Computed values

rubidium bisulfate (#14) | r2SCAN shifted to the HSE06 gap | n(0): 1.52 | high-frequency dielectric constant ε∞: 2.31 | real part of the complex refractive index at 589 nm: 1.53 | long-wavelength refractive-index anisotropy: 0.038 | birefringence (λ = 589 nm): 0.039 | Abbe coefficient: 87; vs observed: refractive index 1.473
C8H9BrF3NO (#1) | r2SCAN+rVV10 | K0: 13 GPa
MnPt9In2 (#123) | DFT-r2SCAN | manganese 3d density of states at the Fermi energy per eV per manganese atom: 0.36 | platinum 5d density of states at the Fermi energy per eV per platinum atom: 0.90 | indium 5s density of states at the Fermi energy per eV per indium atom: 0.17 | indium 5p density of states at the Fermi energy per eV per indium atom: 0.12
Zr3Zn3Ga (Imm2) | DFT-r2SCAN | volume per atom: 18.1 Å³/atom
Pd2Sn3 (#194) | DFT-r2SCAN (remark: metallic, and in good metals electrons carry most of the heat) | ratio of bulk modulus to shear modulus: 2.97 | longitudinal sound velocity vL: 4.05 km s⁻¹ | transverse sound velocity: 1.95 km s⁻¹ | average acoustic velocity: 2.20 km s⁻¹ | Debye temperature (ΘD): 235 K | κL,min: 0.57 W/m-K
YCu2ScO2Se2 (#99) | DFT-r2SCAN | volume per atom: 15.6 Å³/atom
SrTaON2 (#12) | r2SCAN with spin–orbit coupling | hole-band spin splitting: 0.00 meV | coefficient α of the SOC-induced valence-band spin splitting: 0.00 eV Å | conduction band spin-splitting energy: 0.00 meV | conduction band spin splitting parameter αc: 0.00 eV Å
Yb2Sn (P63/mmc) | DFT-r2SCAN | resistivity–mean free path product along the worst axis: 61.1 ×10⁻¹⁶ Ω m²